Computed values

Crystal; Space group; Case; Theory; Formation enthalpy [eV]
InGa₂As₃; #156; Ga_As⁰ (next to 1 Ga and 3 In), 24-atom cell, chemical potentials of the pure elements; PET-OMAD-S+D3(BJ) (machine-learned potential); 1.58
In₂AlSb₃; #156; In_Al⁰, 24-atom cell, chemical potentials of the pure elements; PBE+D3; -0.02
TaMoPt4Si6; Pm; neutral Si vacancy (site 1 of 6), 24-atom cell, from the pure elements; PBE; 2.53
Ga₄PAs₂Sb; #156; V_P⁰, 32-atom cell, chemical potentials of the pure elements; PBE; 2.53